DFT results

Calculations on the rhombohedral As4Ga3In2P(11-20) surface (R3m) (t_film = 4.1 Å) with r2SCAN yield an electron affinity of 3.55 eV.

With PBE, we obtain for monoclinic AsBrNb (Cm) (remark: doubtful: the cells may differ in a second way, such as a distortion that only some of them made, so their differences needn't come from the stated change) a formation energy of -0.44 eV/atom.

With PBEsol+U, we obtain for the trigonal FeMo2O8Rb(10-10) surface (P-3m1) (t_film = 4.9 Å) a calculated bandgap energy of 0.00 eV.

With r2SCAN, we obtain for monoclinic Ge2Hf3Si6Zr (C2) (remark: doubtful: it includes the strain energy of another functional's geometry) an E_mix (ref. Hf2GeSi3 and Zr2GeSi3, both C2) of 0.415 meV/atom.